DFT results

## orthorhombic (Pca2_1) HfO2(001) ferroelectric capacitor with W(110) electrodes at zero bias, 8 cation planes thick, bcc W strained to fit the film, abrupt single-domain model, polarization counted from cubic fluorite, with 1/2 O added and 1/2 H added for each outermost cation at its top interface, polarized toward the top interface, planes counted from the interface that the polarization points away from
r2SCAN+rVV10 results
remark: not checked against measurements
out-of-plane polar cation–anion displacement δz in cation plane 8: 0.31 Å

## orthorhombic (Pca2_1) ZrO2(001) ferroelectric capacitor with Mo(110) electrodes at zero bias, 10 cation planes, bcc Mo strained to fit the film, abrupt monodomain, fluorite (cubic) polarization reference, planes counted outward from the interface P points away from
r2SCAN+rVV10 results
remark: not checked against measurements
out-of-plane polar cation–anion displacement δz in cation plane 8: 0.29 Å
out-of-plane polar cation–anion displacement δz in cation plane 9: 0.29 Å